Simulation summary

- MnFe₂Ni₃ (P2/m), (001) surface, film 6.1 angstroms in thickness: WC magnetic moment 1.70 μB/atom
- FeCo2Ni (P4/mmm), (110) surface, 5.2 Å film: DFT (LDA) magnetic moment 1.71 μB/atom